Calculated properties

[DFT-r2SCAN] cerium niobium nitride (CeNb2N4) in Cmcm, orthorhombic (remark: the magnetic order is undecided): magnetic moment = 0.07 μB/atom
[DFT-r2SCAN] indium titanium oxide (In2Ti2O7) in Fd-3m, cubic: density = 5.91 g/cm³, energy above competing phases = 111 meV/atom, cohesive energy = 5.64 eV/atom
[r²SCAN+rVV10] In3AsP2 in Cc, monoclinic: density = 5.06 g/cm³, energy above competing phases = 2 meV/atom, cohesive energy = 3.37 eV/atom
[r²SCAN+rVV10] MgZnSi2P4 in I-4: shear modulus = 46 GPa, Young's modulus = 118 GPa
[DFT-r2SCAN] La3Ga intermetallic in Pm-3m, cubic: elongation of the equilibrium shape = 1, flatness of the equilibrium shape = 1, mean surface energy of the equilibrium shape = 0.785 J/m², formation energy of a 5 nm particle = -0.127 eV per atom, sphericity of the equilibrium shape = 0.97
[r²SCAN+rVV10] CuPt-ordered In2SbAs: shear modulus = 24 GPa, Young's modulus = 63 GPa
[DFT-r2SCAN] Ag4Ir3Re(SO4)8 in P-1 (remark: the magnetic order is undecided): largest atomic moment = 1.04 μB, magnetisation = 0.04 T, lead of parallel spins over the best other order = 0.0 meV per magnetic atom
[r²SCAN+rVV10, averaged at 300 K] In2O3 in Pbcn: mean hole mass = 4.62 mₑ
[DFT-r2SCAN] Co2PdSe4 in Fd-3m, (100) surface (remark: on the CoSe2 side of (100), next to Co and Se): barrier to splitting gaseous H2 in r2SCAN = 0.747 eV, barrier to splitting adsorbed H2 in r2SCAN = 1.04 eV, transition-state energy for splitting H2 in r2SCAN = 0.75 eV, energy of H2's fragments side by side in r2SCAN = 0.35 eV
[DFT-HSE06] murdochite-type Mg6MnO8: calculated least direct gap = 4.78 eV, density = 3.74 g/cm³, energy above competing phases = -13 meV/atom
[r²SCAN for the defects, against the other code's G0W0 band edges] Cs2LiVO4 in Cmc21: n-type doping limit below G0W0's conduction-band bottom = 0.55 eV
[a hydrogen-like model (on r²SCAN's band mass)] BeCdGe2As4 in I-4, tetragonal, H interstitial (remark: a hydrogen-like estimate): defect's donor level, below the conduction-band bottom = 0.01 eV, defect's deepest level, from the nearer band edge = 0.01 eV
[r²SCAN+rVV10] copper zinc indium sulfide (Cu2ZnIn2S5) in I-42d, tetragonal: bulk modulus = 78 GPa
[an optimally tuned hybrid (PBE-based, with a spin-orbit correction)] zinc molybdenum oxide (Zn3Mo2O9) in P21/m, monoclinic: calculated excess of the least direct gap over the band gap, by the optimally tuned hybrid = 0.08 eV
[r²SCAN, from the Fermi surface] tungsten aluminum silicide (WAlSi) in P3212, trigonal: mean plasma frequency = 3.17 eV
[DFT-r2SCAN] Sr5Sn2Bi intermetallic in I4/mcm, tetragonal: volume = 37.7 Å³/atom